* VOF (vanadium(III) oxyfluoride) (space group P41212, tetragonal), (001) facet, 4.6 Å thick film: MACE-MPA-0 (machine-learned potential) γ_surf 1.5 J/m²
* vacancy-ordered double perovskite rubidium hexachlorozirconate (111), 17.5 Å thick film: LDA (remark: doubtful: it includes the strain energy of another functional's geometry) γ_surf 0.1 J/m²
* Nb2TaSi6 (001) (space group C222, orthorhombic), 6.6 Å thick film: PET-OMat-S (machine-learned potential) γ_surf 1.8 J/m²
* Nb3Ta8 (110) (space group C2/m, monoclinic), 13.3 Å thick film: GAM (remark: doubtful: it includes the strain energy of another functional's geometry) γ_surf 3.3 J/m²
* W5V4 (110) (space group I4/mmm, tetragonal), 13.0 Å thick film: HSE06 (remark: doubtful: it includes the strain energy of another functional's geometry) γ_surf 3.3 J/m²
* CuSbS2 (copper antimony disulfide) (space group C2/c, monoclinic), (001) facet, 10.6 Å thick film: PBEsol γ_surf 0.2 J/m²
* Ni2Ti (10-10) (space group P63/mmc, hexagonal), 12.2 Å thick film: PBEsol γ_surf 2.4 J/m²
* CsAsH (010) (space group C2/m, monoclinic), 11.3 Å thick film: r2SCAN+D3(BJ)+SOC (remark: doubtful: it includes the strain energy of another functional's geometry) γ_surf 0.4 J/m²
* ZrAuIn (space group F-43m), (110) surface, 20.4 Å film: r2SCAN+SOC (remark: doubtful: it includes the strain energy of another functional's geometry) γ_surf 1.8 J/m²
* RhAuIn4 (space group P4/mmm), (101) surface, 14.8 Å film: BEEF-vdW (remark: doubtful: it includes the strain energy of another functional's geometry) γ_surf 0.6 J/m²
* Mo3Ta4 (0001) (space group R-3m, rhombohedral), 13.1 Å thick film: EAM (force field) γ_surf 2.9 J/m²
* Sc3BiS6 (space group P21/m), (010) surface, 5.6 Å film: r2SCAN+rVV10 γ_surf 0.9 J/m²